Computed values

According to transition-state theory on rev-vdW-DF2//r²SCAN+rVV10 (no better than guessing on published processes), the initial uptake of (tert-butylimido)tris(dimethylamido)tantalum with no inhibitor on clean (111) surface of copper in comparison with amorphous SiO2 bearing 4.1 OH per square nanometer (at 10 Pa precursor) (remark: this method missed its lab check on sticking probabilities; first steps on ideal surfaces, not a film's selectivity; one patch of a glass that a learned potential made; the limits are for a further step that takes 1 s or no time; the slab has a lower form; this approach missed its lab check on selectivity; uptake on Cu(111) may be too high) has a lower limit of log10 of the uptake rate on Cu(111) over that on SiO2 (150 °C) of -2.6, a lower limit of log10 of the uptake rate on Cu(111) over that on SiO2 (250 °C) of -3.8, a upper limit of log10 of the uptake rate on Cu(111) over that on SiO2 (150 °C) of -1.0 and a upper limit of log10 of the uptake rate on Cu(111) over that on SiO2 (250 °C) of -2.5.